DFT results

At the r2SCAN level, an In atom (bonded to 6 O; 3.15 Å from the defect) at interstitial H (charge -1; as H on metal; nearest metals In at 1.8 Å, Zn at 1.9 Å, Zn at 2.1 Å, Zn at 2.3 Å and In at 3.2 Å) in amorphous phase of InGaZnO4 (3 K/ps quench) (remark: not checked against measurements; a learned potential made the glass; usually not the lowest form at this charge; includes a lasting rearrangement of the glass; without the cell's charged background, about 0.2 eV higher per unit of positive charge; with the core hole its sign may differ) shows an initial-state In 1s core-level binding energy shift relative to the In average in the defect-free film of -0.18 eV and an In 1s BE shift (initial state only, same atom, defective minus pristine) of 0.08 eV.